Simulation summary

formula; space group; system; functional; remark; result
hcp Hf; P63/mmc; -1.5% biaxial strain in the (10-10) plane; PET-OMAD-S (machine-learned potential); -; "energy relative to the unstrained cell 5.625 meV/atom; mean in-plane stress, positive in tension -2.763 GPa"
B2 CoAl; -; -; LAK; doubtful; magnetic moment 0.04 μB/atom
GaBN2; P-6m2; -; rSCAN; -; electron effective mass 0.85 m_e
FeCoMn2; No. 225; -; MACE-MPA-0 (machine-learned potential); -; lowest optical phonon at the zone centre (negative if imaginary) 207.2 cm⁻¹
ordered CsAl0.5Ga0.5S2; No. 5; -; GW (G0W0@PBEsol); -; computed band gap 4.96 eV
BaSrIrO4; No. 107; -; PBEsol; -; density of states within about 0.2 eV of the Fermi level 0.533 states/eV per atom
Ti2OTeCl2; No. 25; -; PBE; -; density of states within about 0.2 eV of the Fermi level 0.571 states/eV per atom
GeBi2Te4; -; nanosheet; PET-OMat-S (machine-learned potential); -; formation energy -0.19 eV/atom